| crystal | symmetry | system | method | remark | result | observed |
|---|---|---|---|---|---|---|
| Cl at the coincidence interface between Rh(111) and bcc Ta(110) | - | one solute atom per 0.75 nm², matched at 6:5 surface cells, rotated by 19.5°, Ta strained by -0.4% and -2.4% | RPBE | not checked against measurements; an idealized interface, with no sites tried inside the Ta | segregation energy from a substitutional site in bulk Rh (negative if bound) (most stable site) -0.73 eV | - |
| O-site N dopant in amorphous InGaZnO (In/Ga/Zn = 2/1/1) | - | at an O site originally bonded to In at 2.02 Å, In at 2.06 Å, In at 2.12 Å | HSE06 hybrid DFT | a learned potential made the glass; not checked against measurements, and a related check on crystals missed; one site in one model | reaction energy of filling the O vacancy (negative if favourable) (from ½N2, charge 0 when empty and -1 when filled, Fermi level at the conduction band minimum) 1.70 eV; reaction energy of filling the O vacancy (negative if favourable) (from ½N2, charge +2 when empty and -1 when filled, Fermi level at the conduction band minimum) 1.18 eV | - |
| Mg_W point defect in suspended monolayer 2H-WSe₂ | - | - | HSE06 hybrid DFT | such values missed their lab check | transition level above valence band (+1/0) 0.10 eV; transition level below conduction band (+1/0) 1.97 eV; transition level relative to the vacuum level (+1/0) -5.37 eV; transition level above valence band (0/-1) 0.92 eV; transition level below conduction band (0/-1) 1.16 eV; transition level relative to the vacuum level (0/-1) -4.56 eV | - |
| Ir (iridium) | No. 225 | - | r²SCAN+rVV10 | - | cohesive energy 7.58 eV/atom | Ir (fcc, Fm-3m): cohesive energy = 160 kcal/mol (heat of sublimation) |
| rutile SnO2 | P42/mnm | interstitial Cu | r²SCAN with HSE06 band edges | a lower state may be missing | zero phonon line (hole capture at charge +1) 2.21 eV; relaxation energy (hole capture at charge +1) 0.86 eV; mean phonon energy (hole capture at charge +1) 53 meV; lower bound on the Huang Rhys factor (hole capture at charge +1) 16.2; classical barrier to nonradiative capture (hole capture at charge +1) 0.53 eV; emission width at 300 K (hole capture at charge +1) 0.57 eV | - |
| 3C-SiC | F-43m | P on Si's site next to a vacancy of C, in its lowest form at each charge | HSE06 hybrid DFT | not checked against measurements | lowest principal value of the elastic dipole (positive if it expands the crystal) (charge +2, Fermi level at the valence band top) -7.3 eV; middle principal value of the elastic dipole (positive if it expands the crystal) (charge +2, Fermi level at the valence band top) -7.3 eV; highest principal value of the elastic dipole (positive if it expands the crystal) (charge +2, Fermi level at the valence band top) 7.4 eV | - |
| reactant-side complex (gas-phase ligand exchange, ScBr₃ + Si₂H₆ → ScHBr₂ + SiH₃SiH₂Br) | - | singlet | ωB97X-D3(BJ) | - | Sc-Br distance (bond that the reaction breaks) 2.44 Å; Sc-Br Mayer bond order (bond that the reaction breaks) 1.01; Si-H distance (bond that the reaction breaks) 1.51 Å; Si-H Mayer bond order (bond that the reaction breaks) 0.79; Sc-H distance (bond that the reaction forms) 2.26 Å; Sc-H Mayer bond order (bond that the reaction forms) 0.16 | - |
| acac loss from adsorbed SiCl₃OC(CH₃)(CHC(CH₃)(O)), giving acac* + SiCl₃*, on Ni/Si-terminated NiSi(111) | - | acac: acetylacetonate | r²SCAN+rVV10//rev-vdW-DF2 | not checked against measurements; a lower, chelated state may have been missed | reaction energy (each species adsorbed separately) -0.97 eV | - |
| gadolinium- and germanium-doped Pca2_1 Hf₀.₅Zr₀.₅O₂ with the two dopants on 6.25% and 3.12% of the cation sites respectively and 1.56% of the O sites vacant for charge compensation | - | stress-free, one quasi-random Zr15Hf14Gd2GeO63 cell, uniform polarization reversal through the tetragonal structure | DFT (PBEsol) | the same calculation in r2SCAN+rVV10 missed its lab check; real films switch at far lower fields | intrinsic coercive field from the path's steepest slope (forward) 7.8 MV/cm; intrinsic coercive field from the path's steepest slope (backward) 6.1 MV/cm | - |
| clean (001) surface of GaAs in the c(4×4)β structure | - | reaction SiH4(g) → SiH3* + H* (dissociative adsorption) at the two atoms of one dimer (bare As and bare As), the dimer is the middle one of its block, 1.28 nm² cell | transition-state theory on HSE06-D3(BJ)//r²SCAN+rVV10 | r2SCAN+rVV10 missed its lab check on barriers | log10 of the rate of crossing the barrier in s⁻¹ (from the gas at 1 Torr, per free site, 400 °C) -6.4; log10 of the rate of crossing the barrier in s⁻¹ (from the gas at 1 Torr, per free site, 550 °C) -4.6; log10 of the rate of crossing the barrier in s⁻¹ (from the gas at 1 Torr, per free site, 700 °C) -3.3; log10 of the rate constant of crossing the barrier in s⁻¹ (from the adsorbed state, 400 °C) -0.2; log10 of the rate constant of crossing the barrier in s⁻¹ (from the adsorbed state, 550 °C) 2.0; log10 of the rate constant of crossing the barrier in s⁻¹ (from the adsorbed state, 700 °C) 3.5 | - |
| free-standing ZrO₂ slab (parent phase: tetragonal P42/nmc, orientation: (101), cation layers: 6) | - | indexed on a 3.6 × 3.6 × 5.2 Å cell, bare, doped with 1 Ge for Zr per 45 Å² cell, dopants in the outermost cation layer | LDA on r²SCAN+rVV10 geometries | not checked against measurements | solution energy (taking up rutile GeO2 and giving off monoclinic ZrO2) 0.298 eV per Ge; change on doping in the vacuum-level step (face near the dopants minus far face) 0.00 eV | - |
| polar o-HfO₂ with 12.5% of the cations replaced by Sc and 3.12% of the O sites left vacant as compensation | - | stress-free, one quasi-random Hf28Sc4O62 cell, single domain, axis 1 the long one and 3 along the polarization as counted from fluorite | r2SCAN meta-GGA | not checked against measurements | piezoelectric constant d33 -1.1 pm/V; piezoelectric constant d31 -2.2 pm/V; piezoelectric constant d32 -1.5 pm/V; piezoelectric constant d15 -1.6 pm/V; piezoelectric constant d24 7.2 pm/V; piezoelectric constant d33,f of a clamped film (along c) -2.18 pm/V | - |